crystal, symmetry, method, magnetization M [Bohr magnetons per atom]
RhLi₄SiO₆, C2, r2SCAN meta-GGA, 0.08
AlFe₁₄Mo, Cmmm, r2SCAN meta-GGA, 2.17